DFT results

We ran DFT-r2SCAN on a free-standing wire, 0.61 nm across and running along [110], of tetragonal titanium trialuminide (I4/mmm, No. 139) (D022 structure, 10 atoms per repeat, as Al7Ti3) (remark: magnetic here, unlike the bulk, perhaps spuriously) and found that its largest local magnetic moment on any atom is 1.48 μB, its minimum local magnetic moment (negative if antiparallel to the largest) is -0.01 μB and its summed site magnetic moments Σm_i per 10-atom cell is 3.38 μB.
We ran DFT-PBEsol on a free-standing 1.8 nm thick (111) film of Co (Fm-3m) (9 atomic layers) (remark: a lower magnetic state may have been missed) and found that its largest local magnetic moment on any atom is 1.70 μB, its minimum local magnetic moment (negative if antiparallel to the largest) is 1.60 μB and its summed site magnetic moments Σm_i per 9-atom cell is 14.70 μB.